ordered In0.6Al0.4P0.6As0.4 in Imm2, No. 44, +1% biaxial strain in the (001) plane
functional: r²SCANh
computed minimum direct energy gap: 1.732 eV

Sr2N2Cl in C2/c, No. 15, -2% biaxial strain in the (001) plane
functional: r²SCAN+rVV10
electronic density of states near the Fermi level (within about 0.2 eV): 0.419 states/eV per atom
E(ε) − E(0): 5.042 meV/atom
mean biaxial stress (tension positive): -2.189 GPa

Cd4PbS4Se in R3m
functional: PET-OMat-S (machine-learned potential)
remark: without LO-TO splitting
maximum zone-center phonon frequency (no LO-TO splitting): 281 cm⁻¹

Ta-Mn-Ir-Al compound TaMnIrAl in F-43m, No. 216, +1.5% uniaxial strain along [111]
functional: r²SCAN50
computed minimum direct energy gap: 3.938 eV
E(ε) − E(0): 4.523 meV/atom
tension-positive uniaxial stress: 7.045 GPa

BaCa2Zn3O3S3 in R3, No. 146
functional: DFT (PBEsol)
atomic volume: 18.0 Å³ per atom

ordered BaPdTe0.25Se0.75 in Imm2, No. 44
functional: HSE06 hybrid DFT
atomic volume: 26.5 Å³ per atom

scandium copper cobalt carbide ScCuCo2C in P4/mmm, No. 123
functional: HSE06 hybrid DFT
remark: doubtful: the cells may be in different spin or electronic states, so their differences needn't come from the stated change
electronic density of states near the Fermi level (within about 0.4 eV): 0.210 states/eV per atom
highest zone-center phonon frequency of the computed cell: 740.6 cm⁻¹

copper thallium aluminum selenide Cu2TlAlSe4 in I-42m, No. 121
functional: DFT (PBEsol)
remark: without LO-TO splitting
maximum zone-center phonon frequency (no LO-TO splitting): 366 cm⁻¹

As4Te4SeS in P2/m
functional: rVV10
remark: doubtful
orientationally averaged effective hole mass (harmonic average): 0.235 m0

Co2B (dicobalt boride) in I4/mcm, No. 140, -0.8% biaxial strain in the (001) plane
functional: r2SCAN meta-GGA
magnetic moment: 0.88 Bohr magnetons per atom
expt.: unstrained Co2B (I4/mcm): saturation moment per atom = 0.507 μB (printed per 3d atom)

KRb2YI6 in R-3
functional: DFT (PBEsol)
bulk modulus B0: 10 GPa

lanthanum cobalt boride LaCo2B2 in I4/mmm, No. 139, at 6 GPa
functional: r²SCAN+SOC
atomic volume: 12.7 Å³ per atom

Lu-Pt compound LuPt in Cmcm, No. 63
functional: SevenNet-l3i5 (machine-learned potential)
remark: without LO-TO splitting
maximum zone-center phonon frequency (no LO-TO splitting): 123 cm⁻¹

calcium palladium phosphide CaPdP in P63/mmc, No. 194
functional: DFT (PBEsol)
remark: doubtful
phonon-limited resistivity along the c axis at 300 K: 233.0 micro-ohm cm

ordered Hg0.2Zn0.8Te in R3m, No. 160, +1.5% uniaxial strain along [1-100]
functional: PBEsol+D3(BJ)
computed minimum direct energy gap: 0.258 eV

SbS in P-3m1
functional: r²SCAN+rVV10
atomic volume: 25.6 Å³ per atom

CdSiN2 in I-42d, No. 122, at 15 GPa
functional: DFT-LDA
static εr: 9.8

ordered Ge0.125Si0.875 in P3m1, No. 156, -0.5% biaxial strain in the (10-10) plane
functional: HSE06 hybrid DFT
computed E_gap: 0.89 eV

Ag-Cu-Al compound Ag2CuAl6 in P-3m1, No. 164
functional: rVV10
atomic volume: 18.3 Å³ per atom

CaLaPdAu in Amm2, on the lattice of CaLaPdCu
functional: r2SCAN meta-GGA
intrinsic resistivity at 300 K: 25.3 micro-ohm cm

NaKCl2 in R-3m
functional: r2SCAN meta-GGA
computed E_gap: 5.83 eV

Ta2TiCo9 in P-3m1, -3% biaxial strain in the (0001) plane
functional: r²SCAN+SOC
atomic volume: 11.0 Å³ per atom

Mn-Sn compound Mn2Sn in I4/mmm, No. 139
functional: DFT (PBEsol)
elastic stiffness constant C12: 118.9 GPa
elastic stiffness constant C13: 119.3 GPa
elastic stiffness constant C33: 196.2 GPa
elastic stiffness constant C44: 78.90 GPa
highest spin moment of any atom: 2.098 Bohr magnetons
ν_VRH: 0.347

GaBAs2 in P3m1, +1.2% biaxial strain in the (0001) plane
functional: r2SCAN meta-GGA
atomic volume: 18.5 Å³ per atom